Calculated properties

## hydroxylated monoclinic HfO2(-111), with 2.3 terminal OH, 2.3 bridging OH and 2.3 H2O per nm², C atom (bonded to O and 2 C) of intact adsorbed hexafluoroacetylacetone (enol), coverage 0.76 per nm²
r2SCAN ΔSCF on r2SCAN+rVV10 geometries results
remark: its lab check passed, but had no case like this; at best metastable, as a reacted form is lower; a bond of the surface opens
C 1s core-level binding energy (CLBE, from the surface's pre-adsorption vacuum level, aligned to one measured peak): 291.92 eV

## reaction Ti(CH3)2Cp2* → Ti(CH2)(CH3)Cp2* + H* on Si-terminated C54-TiSi2(111) precovered with 17.6 Ti per nm², simulation cell of 1.82 nm² in the surface plane
harmonic transition-state theory on optB88-vdW//rev-vdW-DF2 results
remark: the same calculation in rev-vdW-DF2 missed its lab check on clean surfaces' barriers; the program warned about an electronic state; may be too fast, as any rise to the separated fragments isn't counted
log10 of the fraction of gas-phase collisions with the surface that lead to reaction at 300 °C: 0.0

## corundum (Al2O3), nearest-neighbor C(Al)–Ga(Al) pair, charge 0, spin 1/2, about C1 symmetry, nucleus: O with 1 C at 1.39 Å and 3 Al at 1.96 to 2.17 Å, 1.39 Å from the atom with the most spin
r2SCAN on HSE06 geometries results
remark: this charge is never the stable one
eQV_zz/h at the ¹⁷O nucleus: -9.06 MHz
spin density integrated over the atom's Voronoi cell: 0.064 electrons

## the gas-phase ligand exchange Mo(CH2CHCH2)Cp(CO)2 + SiCl4 → MoCpCl(CO)2 + SiCl3CH2CHCH2
PBE0-D3(BJ)//ωB97X-D3(BJ) results
remark: not checked against measurements
enthalpy of reaction at 298 K: 92.7 kJ/mol

## β-Si3N4(0001) with 6.0 F and 6.0 NH per nm², after adsorbing 4.0 HF per nm², 1.50 nm² cell
HSE06//r2SCAN+rVV10 results
remark: a rebuilt layer, which a real surface needn't reach
LUMO level of the upper half of the slab relative to vacuum: -0.85 eV

## H-covered GaN(0001), band of the Ga-H stretch of GaH bonded to three N (2 modes per cell) at the reacting site before the step H* + H* → H2(g) (at two neighbouring top atoms (Ga-H and Ga-H); with H on three top atoms in four), 1.0 nm² cell
DFT-PBEsol results
harmonic band position averaged over modes with intensities as weights: 1945 1/cm

## Al-adatom-stabilized clean AlN(000-1)-(2×2) surface, reaction C3H8(g) → CH(CH3)2* + H* (dissociative adsorption; CH(CH3)2 goes to the Al adatom and H to the N rest atom) at an adatom and the nearest rest atom (bare Al and bare N), 1.00 nm² slab cell
r2SCAN+rVV10 results
remark: not checked against measurements
energy of adsorption before reaction, with negative values for bound states: -0.67 eV
reaction energy from separated reactants to product: -2.30 eV

## AlGaSb2 (space group P-4m2, No. 115), O(Sb), ordered alloy, elemental reference states for all atomic chemical potentials
rev-vdW-DF2 with HSE06 band edges results
remark: not checked against measurements
defect formation energy with E_F halfway between the VBM and CBM: -2.30 eV
energetically most favorable charge state, Fermi level halfway between VBM and CBM: -1 e

## clean Si(111)-2x2, adatom model, reaction PCl3(g) → PCl2* + Cl* (dissociative adsorption; PCl2 goes to the Si adatom and Cl to the Si rest atom) at an adatom and the nearest rest atom (bare Si and bare Si), 1.54 nm² slab cell
transition-state theory on rev-vdW-DF2//r2SCAN+rVV10 results
remark: r2SCAN+rVV10 missed its lab check on barriers
common logarithm of the rate constant in s⁻¹ for the adsorbed reactant to cross the barrier at 800 °C: 10.1
common logarithm of the rate constant in s⁻¹ for the adsorbed reactant to cross the barrier at 1000 °C: 10.4

## the reaction Al(Cp)* → Al* + (Cp)* on Al/Cu-terminated θ-CuAl2(101)
RPBE//rev-vdW-DF2 results
remark: this method puts whole depositions too far uphill
reaction energy relative to isolated adsorbed species, without coadsorbate interactions: 0.52 eV

## polar orthorhombic (Pca21) Hf0.75Zr0.25O2 with Si on 3.12% of the cation sites, fully relaxed, one Hf23Zr8SiO64 SQS, uniform switching through the tetragonal P4_2/nmc structure
r2SCAN+rVV10 results
remark: this method missed its lab check; the tetragonal structure is distorted; real films switch at far lower fields
intrinsic coercive field from the maximum slope of the switching path, forward: 10.8 MV/cm
E_c,int from the path's maximum slope, backward direction: 9.4 MV/cm

## rutile SnO2 (space group P4_2/mnm, No. 136), Ca(Sn), charge 0, spin 1, about C2v symmetry, nucleus: Sn with 6 O at 2.00 to 2.13 Å, 2.13 Å from the atom with the most spin, mean of 2 alike
DFT-HSE06 results
remark: the isotropic part lacks core polarization
principal ¹¹⁹Sn hyperfine coupling constant of smallest magnitude: 70.5 MHz
principal ¹¹⁹Sn hyperfine coupling constant of intermediate magnitude: 72.6 MHz
largest-magnitude ¹¹⁹Sn A-tensor principal component: 79.4 MHz

## surface reaction CO2(a) → CO(a) + O(a) on Ir(211) at a pre-existing CO coverage of 7.3 nm⁻², simulation cell of 1.09 nm² in the surface plane
harmonic transition-state theory on RPBE//rev-vdW-DF2 results
remark: the layer rearranges into a lower form than its reference; the layer has a lower arrangement that the search missed; the barrier may be too high, as the path starts above the reactants' lowest state; counts from the reactant's rearranged layer; the reactant is unbound in this method, so this means little
log10 of the forward rate coefficient in s⁻¹ at 200 °C: 5.2
log10 of the forward rate coefficient in s⁻¹ at 300 °C: 6.7
log10 of the forward rate coefficient in s⁻¹ at 400 °C: 7.8

## Zn3MgSe4 (space group P-43m, No. 215), Cr(Zn), ordered alloy
DFT-HSE06 results
closest chromium–selenium distance, charge state +1: 2.43 Å
Cr off-site displacement, q = +1: 0.08 Å
closest chromium–selenium distance, charge state 0: 2.52 Å
Cr off-site displacement, q = 0: 0.00 Å
closest chromium–selenium distance, charge state -1: 2.57 Å
Cr off-site displacement, q = -1: 0.02 Å

## unfunctionalized NiAl(110), ordered monolayer of the carboxylic acid C13H23F3O2 (R-COOH → RCOO* + ½ H2, R = 12,12,12-trifluorododecyl), coverage 3.46 molecules nm⁻², 2 per surface cell
BEEF-vdW on rev-vdW-DF2 geometries results
remark: this kind of calculation missed its lab check; such changes were mostly too negative
change in work function after coating (Δφ): -0.88 eV

## gaseous Hf(NHMe)(NMe2)3, name: tris(dimethylamido)(methylamido)hafnium
binary-encounter-Bethe (BEB) theory on G0W0 levels//ωB97X-D3(BJ) results
remark: not checked against measurements
total electron-impact ionization cross section at 8 eV: 0.0496 Å²
total electron-impact ionization cross section at 10 eV: 1.37 Å²
total electron-impact ionization cross section at 12 eV: 3.13 Å²
total electron-impact ionization cross section at 15 eV: 6.85 Å²
total electron-impact ionization cross section at 20 eV: 15.2 Å²
total electron-impact ionization cross section at 30 eV: 26.8 Å²

## NbN (space group P-6m2, No. 187), nickel diffusion via vacancies, occupying the Nb lattice site, associated with a missing Nb atom
RPBE on r2SCAN geometries results
remark: not checked against measurements; activation energies built on it missed their lab check
activation energy for migration within the (001) plane: 2.47 eV
upper-bound activation energy for migration in three dimensions: 3.33 eV
E_saddle,max (solute hops) − E_min (solute–vacancy pair): 1.37 eV

## wurtzite AlN with B on 4.17% of the cation sites and Y on 4.17% of the cation sites, stress-free, one quasi-random Al44B2Y2N48 cell, uniform polarization reversal through the layered hexagonal structure
r2SCAN+rVV10 results
remark: not checked against measurements
ferroelectric switching barrier: 262.0 meV per formula unit
ΔE between final and initial polarization states, E_final − E_initial, with dopants kept on their original sites: -7.0 meV per formula unit

## InGaZnO4 (space group P2/m), N on O's site next to Sn on In's site, with its cations ordered, on the In site with 6 O neighbours at a mean 2.19 Å and the O site with 3 In + 1 Zn neighbours at a mean 2.12 Å, net spin 2 μB at charge +2 and 1 μB at charge +1, in a metastable form at charge +1
HISS + one-dimensional multiphonon theory with HSE06 coupling results
remark: one charge is never the lowest (negative U); the pair isn't bound at some charges; such values missed their lab check badly, and real capture can be far faster
direct nonradiative multiphonon hole capture cross section at T = 300 K, initial charge state +1: 3.1e-18 cm²

## MoN (space group Pnma, No. 62), osmium diffusion via vacancies, substituting for Mo, with an Mo vacancy partner, cell setting b < c < a
RPBE on r2SCAN geometries results
remark: the same calculation in r2SCAN missed its lab check; the perfect host can distort, which makes this less sure
activation energy for diffusion with a frozen-in vacancy concentration: 2.53 eV

## a regular Ga-O bond near the interface of HfO2 on GaN(0001), 0.0 Å into the GaN from interface 1, the Ga face, (0001), of GaN against HfO2, total charge 0, reaction: among the atoms of Ga-O + H2, a step that breaks O-Hf, O-Hf, Hf-O, Hf-O, Hf-H, Hf-O, O-Hf and H-H and forms O-H, O-Hf, Hf-O, O-Hf, Hf-O, Hf-O, Hf-H and Hf-O
DFT-r2SCAN results
remark: one path at one site in one model; a more direct path may be much lower; may include a change elsewhere in the stack; the top is that of the reactants' approach, before the bond breaks; only H's modes are counted; not checked against measurements
zero-point vibrational energy (ZPVE) correction to the forward barrier height, with H: -0.045 eV
ΔE_ZPE‡ (forward, D): -0.032 eV
zero-point energy correction to the reverse barrier for hydrogen: -0.111 eV
ΔZPE‡_rev (D): -0.078 eV
ZPE correction to the reaction energy (H): 0.066 eV
reaction-energy shift from zero-point motion for ²H: 0.047 eV

## Si2H6(ads) → SiH3SiH2(ads) + H(ads) on acetylacetonate-covered Mo(110) (2.3 ligands/nm²), 1.75 nm² cell, acac: acetylacetonate
RPBE//rev-vdW-DF2 results
remark: the layer has a lower arrangement that the search missed; further bonds break past the saddle
apparent activation energy relative to the gas-phase reactant: -0.11 eV

## gaseous Si(GeH3)Cl3, name: trichloro(germyl)silane
G0W0@ωB97X-D3(BJ)//ωB97X-D3(BJ) results
remark: not checked against measurements
binding energy of occupied level 10 counted down from the HOMO, degenerate levels counted once: 25.4 eV
binding energy of occupied level 11 counted down from the HOMO, degenerate levels counted once: 26.5 eV

## second intermediate formed during Si–N scission of the Si3N4 model cluster Si(OH)3-NHSiH3 by HF2⁻ in water, no further explicit waters, etchant at 1 mol/L, associative path; at this point: adduct
ωB97M-V/SMD//B3LYP-D4 results
Wiberg bond index of the Si–N bond to the leaving group: 0.40
intrinsic atomic orbital (IAO) charge on the Si center: 1.90 e
net atomic charge of the leaving N from IAO population analysis: -0.97 e
Wiberg bond order of the new Si–F bond: 0.50